{"formula": "Fe6GeSi", "sg": "P4/mmm", "case": "-1% biaxial strain in the (001) plane", "xc": "PBE", "magnetization M [μB/atom]": 1.57}